* Zn3Ga3Te2SeI3 in P31m, on the lattice of Hg3Ga3Te2SeI3: ωB97X calculated band gap 5.9 eV